DFT results

the gas-phase dissociative electron attachment e⁻ + TiHCl2 → TiHCl⁻ + Cl was studied in B2GP-PLYP-D3(BJ)//ωB97X-D3(BJ) (remark: not checked against measurements; a ground state's spin is unsure), where its thermochemical threshold energy at 0 K equals 3.82 eV.

the gas-phase DEA channel Ni(CO)2(N2) + e⁻ → Ni(CO)2⁻ + N2 was studied in ωB97M-V//ωB97X-D3(BJ) (remark: not checked against measurements; the double hybrid and the other functionals disagree), where its thermochemical threshold energy at 0 K equals 0.04 eV.

Within r²SCAN-D4//ωB97X-D3(BJ), the dissociation of an isolated MoCl(CO) molecule into Mo(CO) and Cl⁻ upon capture of a free electron (remark: not checked against measurements) is found to have a thermochemical threshold energy at 0 K of 1.23 eV.

Within B2GP-PLYP-D3(BJ)//ωB97X-D3(BJ), the gas-phase dissociative electron attachment e⁻ + Ta(NtBu)F → TaF + NtBu⁻ (remark: not checked against measurements; spin-contaminated) is found to have a thermochemical threshold energy at 0 K of 5.99 eV.